Computed values

formula  symmetry  case  method  remark  result
SrPd4O8  R-3m  +3% biaxial strain in the (0001) plane  r²SCAN  doubtful  E_strain 18.00 meV per atom
C6H8O4  P1, #1  +3.6% biaxial strain in the (010) plane, other dimensions held  rVV10  -  E_strain 3.321 meV per atom; mean in-plane stress (negative in compression) 1.500 GPa